beta-Ga₂O₃, Na substituting for Ga (Na(Ga)), Ga site with 6 O ligands, mean bond length 2.00 Å, net spin moment 1 μB when the charge is -1 and 0 μB when it is -2 by DD-r2SCAN (remark: the host also self-traps holes; such values missed their lab check) → classical (Franck-Condon) emission energy for radiative hole capture at charge -2 0.97 eV, optical ionization energy (vertical) for hole detrapping from charge -1 3.65 eV
4H-SiC, Mg–B complex (Mg(Si)–B(C)), quasi-cubic (k) C and Si sites, total magnetic moment 2 μ_B for q = +1 and 1 μ_B for q = 0, metastable configuration for q = 0 by r2SCAN (remark: one charge is never the lowest (negative U); such energies were too low in their lab check) → E_em for electron capture at q = +1 (vertical, if radiative) 0.30 eV, vertical optical ionization energy, electron to the conduction band, initial charge state 0 0.97 eV, classical (Franck-Condon) emission energy for radiative hole capture at charge 0 1.63 eV, optical ionization energy (vertical) for hole detrapping from charge +1 2.31 eV
monoclinic HfO₂, N–N complex (N(O)–N(O)), first O site 4-coordinate by Hf, mean 2.20 Å, second O site 4-coordinate by Hf, mean 2.20 Å, spin-only moments 1 μB (charge -1) and 0 μB (charge -2), charge -2 in a higher-lying local minimum by r2SCAN (remark: one charge is never the lowest (negative U); the pair isn't bound at some charges; such energies were too low in their lab check) → E_em for electron capture at q = -1 (vertical, if radiative) 2.20 eV, vertical optical ionization energy, electron to the conduction band, initial charge state -2 4.09 eV
alpha-Al₂O₃, vacancy–Ge complex (V(O)–Ge(Al)), spin-polarized, total moment 0 μB at charge state +3 and 1 μB at charge state +2, not the lowest-energy structure but a metastable one at charge state +2 by HSE06 (remark: one charge is never the lowest (negative U); the pair isn't bound at some charges; such energies were too low in their lab check) → E_em for electron capture at q = +3 (vertical, if radiative) 3.68 eV, vertical optical ionization energy, electron to the conduction band, initial charge state +2 6.90 eV, classical (Franck-Condon) emission energy for radiative hole capture at charge +2 1.21 eV, optical ionization energy (vertical) for hole detrapping from charge +3 4.43 eV
C in Fd3̄m, substitutional Pd atom (Pd(C)), spin-polarized, total moment 3 μB at charge state -1 and 2 μB at charge state -2 by HISS (remark: such values missed their lab check) → E_em for electron capture at q = -1 (vertical, if radiative) 0.22 eV, vertical optical ionization energy, electron to the conduction band, initial charge state -2 0.60 eV, classical (Franck-Condon) emission energy for radiative hole capture at charge -2 5.42 eV, optical ionization energy (vertical) for hole detrapping from charge -1 5.80 eV
Si, Sb–Sb complex (Sb(Si)–Sb(Si)), spin-polarized, total moment 0 μB at charge state +2 and 1 μB at charge state +1 by r2SCAN (remark: the pair isn't bound at some charges; depends on the cell's size; such energies were too low in their lab check) → E_em for electron capture at q = +2 (vertical, if radiative) 0.22 eV, vertical optical ionization energy, electron to the conduction band, initial charge state +1 0.23 eV, classical (Franck-Condon) emission energy for radiative hole capture at charge +1 0.54 eV, optical ionization energy (vertical) for hole detrapping from charge +2 0.56 eV